Calculated properties

## cubic Pt-Cu-Al compound PtCu2Al [F-43m]
PBEsol results
density of states within about 0.2 eV of the Fermi level: 0.318 states/eV per atom
mean Fermi velocity: 10.09 10⁵ m/s
elastic constant C11: 174.7 GPa
elastic constant C12: 186.8 GPa
elastic constant C44: 97.14 GPa